DFT results

Ba6Ni3O10 (Immm, No. 71), (001) slab
functional: DFT-r2SCAN
work function φ: 2.4 eV

CoTi2Se4 (C2/m, No. 12)
functional: DFT-PBEsol
shear modulus of elasticity: 59 GPa
Young's modulus: 144 GPa

Ru3B (R-3c), (10-14) surface
functional: DFT-r2SCAN
E_surf: 2.1 J/m^2

HoNiPb5 (Cm, No. 8)
functional: DFT-r2SCAN
remark: 4f levels left out
calculated band-gap energy: 0.0 eV

SiI4 (Pa-3, No. 205)
functional: DFT-r2SCAN
density: 3.82 g/cm^3
formation energy with respect to competing phases: -92 meV/atom
E_coh: 2.37 eV/atom
experimental value: density 4.108 g/cm³ (195 K), cohesive energy 2.18 eV per atom (heats of formation)

MnSi2B2O8 (P-1, No. 2)
functional: r2SCAN+U
remark: the magnetic order is undecided
maximum atomic magnetic moment μ_max: 4.24 μB
saturation magnetization: 0.45 T
energy of the lowest non-ferromagnetic order relative to the ferromagnetic state: 0.0 meV per magnetic atom

FeMo3O6 (Pc, No. 7)
functional: r2SCAN+U
volume: 12 Å^3/atom

Cu4FeS4 (I-42m, No. 121)
functional: DFT-r2SCAN
E_f: -0.4 eV/atom